Compound & Case & Method & Remark & Result \\
\hline
Ru (0001), bare & bis(hexafluoroacetylacetonato)copper adsorbed on a full inhibitor layer of (dimethylamino)trimethylsilane (bound by SiMe3(NMe2) → SiC5H14N* + ½ H2; 1.9 per nm²), less one molecule per cell,, 1.57 nm² periodic slab, gas held at 10 Pa & transition-state theory on rev-vdW-DF2//r²SCAN+rVV10 & not checked against measurements; with estimated vibrations & lg θ$_{eq}$ for molecular adsorption at 250 °C, with no reactions considered 0.0 \\
TiN(111) capped by 1 ML O in the next-layer N positions, with one in three O bearing H & reaction O-H* + HfCl4 → O-HfCl3* + HCl at a full inhibitor layer of 3-hexyne (bound by hexyne + H* → C6H11*; 3.1 per nm²), simulation cell cross-section 1.62 nm² & rev-vdW-DF2//r²SCAN+rVV10 & not checked against measurements; from a constrained structure, not a true saddle; the true top may be higher & apparent activation energy relative to the separated reactants 1.40 eV; activation barrier from the adsorbed state 1.78 eV; ΔE$_{TS}$ = E$_{TS}$(with inhibitor) − E$_{TS}$(without inhibitor), best site on each surface 2.29 eV \\